First-principles data

a-InGaZnO4 at a low density of 5.53 g/cm³, Zn atom (bonded to 5 O at 1.99 to 2.37 Å), defect-free, quenched sample 8 | HSE06 on r2SCAN geometries (remark: such values missed their lab check; a learned potential made the glass; the sign means little, as η is near 1) | quadrupole coupling C_Q of ⁶⁷Zn -15.2 MHz